DFT results

Task: estimate the r2SCAN, harmonic result for HPd3Sn (Pm-3m) (element: Pd).
Answer: single-axis r.m.s. atomic displacement √⟨u²⟩ of Pd at T = 298 K (r2SCAN meta-GGA) 0.101 Å

Q: What does r2SCAN, harmonic give for L12 Pd3Sn (Pm-3m) (element: Pd)?
A: The single-axis r.m.s. atomic displacement √⟨u²⟩ of Pd at T = 298 K (r2SCAN meta-GGA) is 0.085 Å.